With r²SCAN, we obtain for a Fe₅Si₂B(110) slab in I4/mcm (a half layer of Fe₂Si₂ termination above 2 Fe) a tensile surface stress averaged over directions of 3.2 N/m. Calculations on the (0001) surface of Ca5Ni15B4 in P63/mmc (ending in half a plane of Ni over Ca, 3 Ni, 2 B, Ca, 3 Ni, CaNi2, 3 Ni, Ca, 2 B, 3 Ni, Ca, Ni, Ca, 3 Ni and 2 B) with r²SCAN yield a tensile surface stress averaged over directions of 2.2 N/m. With r²SCAN, we obtain for the (101) surface of Ti5RhSb2 in I4/mcm (ending in Ti over Sb) a tensile surface stress averaged over directions of 1.1 N/m. With r²SCAN, we obtain for a perovskite strontium tantalum oxynitride(100) slab (O termination above SrTaN) a tensile surface stress averaged over directions of 1.0 N/m. With r2SCAN+rVV10, we obtain for a Ba₂Bi₂O₂S₃(001) slab in C2/m (a half layer of S termination above Bi) a tensile surface stress averaged over directions of -0.1 N/m. Calculations on the (11-1) surface of Pd4B in C2/c (ending in Pd over Pd, Pd and PdB) with r²SCAN yield a tensile surface stress averaged over directions of 1.6 N/m. With r²SCAN, we obtain for a MnTiVSe₂S₂(010) slab in Cm (MnTiVSe₂S₂ termination above MnTiVSe₂S₂) a tensile surface stress averaged over directions of 0.3 N/m. Calculations on a SiSeS(001) slab in C2/m (Se termination above S) with r2SCAN+rVV10 yield a tensile surface stress averaged over directions of 0.0 N/m.